Task: estimate the HSE06 result for the random-alloy phase of Ba₂Mg₀.₅Zn₀.₅TeO₆ [Fm-3m].
Answer: calculated band gap 3.20 eV